Computed values

- BaMgGeO4 (I-4): evGW0 from PBE least direct gap by evGW0 6.86 eV